## wurtzite-phase Al0.67Sc0.33N(0001) layer between two platinum (111) contacts held at the same potential, 8 cation planes thick, ordered alloy with zigzag chains of the rarer cation, fcc Pt strained to fit the film, abrupt single-domain model, polarized from bottom to top, with one N vacancy in the layer of cation plane 4 from the bottom, one per 55 Å², neutral cell, planes counted from the interface that the polarization points away from
r2SCAN+rVV10 results
remark: not checked against measurements
out-of-plane polar cation–anion displacement in cation layer 7: 0.54 Å
out-of-plane polar cation–anion displacement in cation layer 8: 0.60 Å